YNbN2O (Pmc21), (010) surface, 6.2 Å film; HSE06 hybrid DFT; nearest-neighbor distance averaged over all atoms: 1.992 angstrom; z_max − z_min of the slab's atomic positions: 4.631 angstrom; minimum distance between any two atoms: 1.882 angstrom
Ti3Nb2C4 (C2/m), (001) surface, 13.1 Å film; GGA-PBEsol; work function φ: 3.49 eV
ZrNb3Ta2Au4 (Amm2); GGA-PBEsol; average volume per atom: 17.6 Å³ per atom
Cs3K3TeS2Se3 (R3); GGA-PBEsol; average electron effective mass: 0.40 m₀